## BiAs2Te3 in P-3m1, +1.2% shear strain between [1-100] and [0001]
PBEsol+D3(BJ) results
energy relative to the unstrained cell: 0.781 meV/atom
shear stress: 0.770 GPa

## ordered Ge6.5Si0.5C in Cm, ε_[001] = -1%, uniaxial
r²SCAN results
energy relative to the unstrained cell: 0.906 meV/atom
uniaxial stress, positive in tension: -1.567 GPa

## CeRu2CP in Cmcm, +0.75% (001) biaxial strain
r²SCAN results
energy relative to the unstrained cell: 1.710 meV/atom
mean in-plane stress, positive in tension: 2.531 GPa

## Ca2MnO3 in Immm, +3.6% uniaxial strain along [010], other dimensions held
rigid-ion Morse (force field) results
energy relative to the unstrained cell: 11.31 meV/atom
uniaxial stress, positive in tension: 7.226 GPa

## NaGaCl3Br in Cm, -2.4% uniaxial strain along [010]
GGA-PBEsol results
energy relative to the unstrained cell: 1.164 meV/atom
uniaxial stress, positive in tension: -0.235 GPa

## Al5B2P2As5 in R3m, +2% (0001) biaxial strain
GGA-PBEsol results
energy relative to the unstrained cell: 8.048 meV/atom
mean in-plane stress, positive in tension: 3.219 GPa

## TiW2Mn in P4/nmm, +2.4% (001) biaxial strain
SevenNet-l3i5 (machine-learned potential) results
energy relative to the unstrained cell: 11.85 meV/atom
mean in-plane stress, positive in tension: 5.366 GPa

## Ba2ScTaO6 in P4/mmm, ε_[001] = -1.5%, uniaxial
PET-OMat-S (machine-learned potential) results
energy relative to the unstrained cell: 2.032 meV/atom
uniaxial stress, positive in tension: -3.080 GPa

## LaFCl2 in P63/mmc, ε_biax = +1.6% in the (0001) plane, all other strains zero
HSE06+D3 results
energy relative to the unstrained cell: 5.621 meV/atom
mean in-plane stress, positive in tension: 2.367 GPa

## GaBPAs in R3m, +1.2% (0001) biaxial strain
PET-MAD-S 1.6 (machine-learned potential) results
energy relative to the unstrained cell: 3.613 meV/atom
mean in-plane stress, positive in tension: 2.766 GPa

## In4AlP4Sb in R3m, ε_[0001] = -1%, uniaxial
GGA-PBEsol results
energy relative to the unstrained cell: 0.844 meV/atom
uniaxial stress, positive in tension: -1.026 GPa

## VHfCN in R3m, +1.5% uniaxial strain along [1-100], other dimensions held
PET-MAD-S 1.6 (machine-learned potential) results
energy relative to the unstrained cell: 3.284 meV/atom
uniaxial stress, positive in tension: 6.628 GPa